Formula  System  Theory  Remark  Result
a free-standing (101) film of 5 cation layers cut from tetragonal (P42/nmc) HfO2  indexed on a 3.6 × 3.6 × 5.2 Å cell, with 1 NH3 taken up on each face per 45 Å² cell  r2SCAN+rVV10  not checked against measurements; it may have no barrier to the lower form; only metastable  mean metal–ligand bond distance ⟨d⟩ in metal layer 1 numbered from the surface and averaged over the two faces 2.124 Å; mean metal–ligand bond distance ⟨d⟩ in metal layer 2 numbered from the surface and averaged over the two faces 2.134 Å; mean metal–ligand bond distance ⟨d⟩ in metal layer 3 numbered from the surface and averaged over the two faces 2.143 Å
perovskite CaTiO3 with 1 Y for Ti and 1 interstitial H in 8 formula units  lowest arrangement found, stress-free, space group P1, pseudocubic axes a ≤ b ≤ c  PBEsol  not checked against measurements; includes local shifts around the defects  mean Ti polar displacement ⟨u_a⟩ 0.008 Å; b component of the average Ti polar displacement 0.006 Å; mean polar off-centring of titanium along the c axis 0.119 Å
a-Al2O3 slab with 7.2 surface OH per nm²  reaction O-H* + Hf(NMe2)4 → O-Hf(NMe2)3* + HNMe2 (Hf(NMe2)4 = tetrakis(dimethylamido)hafnium) at a full inhibitor layer of ethanol (bound by EtOH + OH* → C2H5O* + H2O; 5.4 per nm²), less one molecule per cell,, 1.11 nm² slab cell, gas phase at 10 Pa  transition-state theory on r2SCAN+rVV10  not checked against measurements; from a constrained structure, not a true saddle; one patch of a glass that a learned potential made; the slab has a lower form; with estimated vibrations  common logarithm of the net per-site reaction rate in s⁻¹ at 150 °C, competition from other reactions ignored -13.3; common logarithm of the net per-site reaction rate in s⁻¹ at 250 °C, competition from other reactions ignored -11.8; common logarithm of the net per-site reaction rate in s⁻¹ at 350 °C, competition from other reactions ignored -10.8
HCl-adsorbed bixbyite In2O3(111) (3.4 HCl/nm², initially bare)  surface unit cell of 1.78 nm²  r2SCAN+rVV10  from a provisional projection  mean ICOHP per H-O bond, added H with 1 O neighbors -9.09 eV; average covalent bond order ICOBI between H and O for newly added H bonded to 1 O 0.78
Ru(chd) adsorbed on Al-terminated RuAl(100) precovered with 9.3 Al per nm²  1.07 nm² cell, chd: 1,3-cyclohexadiene  rev-vdW-DF2  -  q_Bader(ads) -2.66 e; adsorption-induced work function shift Δφ -0.39 eV; maximum harmonic vibrational wavenumber of the adsorbate 3090 cm^-1
clean p(2×2)-reconstructed Si(100) surface with asymmetric dimers  reaction Ge2H6 → GeH2(GeH3)* + H*, 1.18 nm² surface unit cell  r2SCAN+rVV10  -  length of the new Ge-Si bond in the product 2.39 Å; length of the new H-Si bond in the product 1.50 Å
α-quartz SiO2  F–As complex (F_{O}–As_{Si}), charge +1, spin 1/2, about C1 symmetry, nucleus: F with 1 Si at 1.58 Å, part of the defect, 2.97 Å from the atom with the most spin  DD-PBE0 on HSE06 geometries  this charge is never the stable one  isotropic ¹⁹F hyperfine coupling constant 6.50 MHz; ¹⁹F axial hyperfine parameter (A∥ − a_iso)/2 2.04 MHz; Voronoi spin population of the atom 0.001 electrons
carbon at the coincidence-lattice interface of ruthenium (0001) with the titanium-terminated (111) face of TiN  1 solute per 1.01 nm², 16:13 surface unit cell match, twist angle 13.9°, TiN strain 0.3% and 0.3%  r2SCAN  not checked against measurements; an idealized interface, with no sites tried inside the TiN; the conductor would break within itself first  ΔE_FS of an interstitial solute, bulk Ru site to TiN fracture surface (negative if bound) -1.70 eV
gas-phase reaction MoCpEt(CO)3 → MoCpH(CO)3 + C2H4  -  PBE0-D3(BJ)  not checked against measurements  ΔH‡ (298 K), one step 195.4 kJ/mol; ΔS^‡ for one step at 298 K, 1 bar 8 J/(mol K)
Mo(NH3)Cl4_ads → MoCl4_ads + NH3_ads on Mo2N(001) (β phase, Mo/N surface termination)  -  rev-vdW-DF2  this method missed its lab check; only an estimate, as no saddle converged  forward activation barrier from the adsorbed reactant 1.15 eV
clean Al(100) surface after uptake of 9.4 F atoms/nm²  removal of one surface atom as AlF3(g), surface unit cell of 1.27 nm²  r2SCAN+rVV10  not checked against measurements; a rebuilt layer, which a real surface needn't reach; an upper bound  removal energy at the easiest site found, with any ligands taken from the surface 2.52 eV
zinc blende GaN doped with 8.33% Gd on the cation sites  unstressed, disorder represented by a single Ga44Gd4N48 quasirandom cell  LDA  not checked against measurements  ΔE relative to wurtzite 20.1 meV per formula unit